Computed values

monoclinic ordered ZnS0.25Se0.375Te0.375 (space group Pm), -1.5% biaxial strain in the (001) plane by Stillinger-Weber (force field) => energy relative to the unstrained cell 6.182 meV/atom, mean in-plane stress, positive in tension -2.798 GPa
cubic Li3Sb (space group Fm-3m) by PBEsol => mean electron mass 0.36 electron masses